DFT results

| compound | space group | system | method | remark | result |
|---|---|---|---|---|---|
| Cu3AsS4 | Pmn21 | +1% biaxial strain in the (100) plane | r2SCAN | without LO-TO splitting | highest zone-center phonon 342 cm-1 |
| RbNaMgO2 | C2/c | - | evGW0@r²SCAN | - | calculated smallest direct gap 5.374 eV |
| Zr2N | P-3m1 | - | PET-OMat-S (machine-learned potential) | - | formation energy -1.26 eV/atom |
| ordered Zn2AsI0.5Br0.5 | I-4 | (100)-plane biaxial strain: -0.8% | HSE06 | - | calculated smallest direct gap 2.206 eV |
| Pb2SiC3 | P3m1 | - | r2SCAN | - | volume 16.1 Å³/atom |
| WSi2C3 | P3m1 | - | TM | - | volume 11.1 Å³/atom |
| PtPdAgSb | F-43m | - | AM05 | - | formation energy -0.24 eV/atom |
| TaRuIrAl | Pmmm | - | rMS-RPBEl | - | formation energy -0.65 eV/atom |